First-principles data

Q: What does r2SCAN give for InPd$_{2}$Ca (P6$_{3}$/mmc)?
A: The ħω_p (intraband, unscreened) is 5.87 eV, the lowest of the three principal unscreened plasma energies is 4.46 eV, the energy of the lowest plasmon mode is 10.47 eV, the plasmonic quality factor −ε$_{1}$/ε$_{2}$ at 633 nm is 0.60, the solar absorptance α$_{s}$ (opaque) is 31 % and the luminous transmittance of a 10 nm thick film is 43 %.

Q: What does r2SCAN give for AlZnPtPd (F$\bar{4}$3m)?
A: The ħω_p (intraband, unscreened) is 8.16 eV, the energy of the lowest plasmon mode is 19.32 eV, the plasmonic quality factor −ε$_{1}$/ε$_{2}$ at 633 nm is 1.7, the solar absorptance α$_{s}$ (opaque) is 25 %, the luminous transmittance of a 10 nm thick film is 54 % and the average interband ε₂ between 800 and 2500 nm is 9.3.

Task: estimate the r²SCAN+rVV10 result for Au$_{3}$Ge$_{2}$Bi$_{2}$ (C2/m).
Answer: ħω_p (intraband, unscreened) 4.79 eV, lowest of the three principal unscreened plasma energies 4.33 eV, energy of the lowest plasmon mode 11.80 eV, plasmonic quality factor −ε$_{1}$/ε$_{2}$ at 633 nm 0.67, solar absorptance α$_{s}$ (opaque) 30 % and luminous transmittance of a 10 nm thick film 20 %

Task: estimate the r2SCAN result for Y2ZnSi2 (C2/m).
Answer: ħω_p (intraband, unscreened) 3.02 eV, lowest of the three principal unscreened plasma energies 2.86 eV, energy of the lowest plasmon mode 14.95 eV, solar absorptance α$_{s}$ (opaque) 51 %, luminous transmittance of a 10 nm thick film 27 % and bandwidth of hyperbolic dispersion 0.00 eV